First-principles data

Crystal & Space group & Case & Functional & Computed smallest valence-to-conduction band gap at the same k-point [eV] \\
\hline
ordered In$_{0.2}$Ga$_{0.8}$P$_{0.4}$As$_{0.6}$ & R3m, No. 160 & at 1 GPa & HSE06 hybrid DFT & 1.503 \\